Task: estimate the HSE06 result for the (10-10) surface of LaPt2Ga intermetallic (space group #194) (film 15.2 angstroms in thickness).
Answer: DOS near EF (about ±0.2 eV) 0.440 states/eV per atom

Q: What does HISS give for the (001) surface of ScZrTe (space group P4/nmm) (7.9 Å film)?
A: The DOS near EF (about ±0.2 eV) is 1.024 states/eV per atom.